Simulation summary

MnBaO₃ in P6₃mc, using the r2SCAN+U-optimized structure
functional: r2SCAN+U with independent particles and G0W0's gap, where absorption reaches 1 per μm
remark: by direct transitions alone, 0.59 eV above the indirect gap
calculated optical band gap: 4.52 eV

scheelite-type PbWO4 in I41/a, on the r2SCAN structure
functional: G0W0 and the Bethe-Salpeter equation, for the lowest exciton, which may be dark or indirect
remark: estimated for the indirect exciton, with the direct one at 4.62 eV
calculated optical band gap: 4.53 eV
expt.: band gap 3.9 eV (scheelite)

In₂HgTe₄ in I-42m, based on the r²SCAN-rVV10 crystal structure
functional: r2SCAN+rVV10 with independent particles and r2SCAN+rVV10's gap, where absorption reaches 1 per μm
calculated optical band gap: 1.03 eV
expt.: band gap 0.9 eV (defect stannite, single crystal, 300 K, direct, E perpendicular to c, electroreflectance)

gamma-CuI in F-43m, on the r2SCAN+rVV10 structure
functional: r2SCAN with spin-orbit coupling, by independent particles and with the shift to HSE06's gap, where absorption reaches 1 per μm
calculated optical band gap: 2.62 eV
expt.: band gap 3.1 eV (γ, direct)